We ran r2SCAN on ZrS (space group P4/nmm) (remark: without LO-TO splitting) and found that its top optical phonon is 293 cm⁻¹.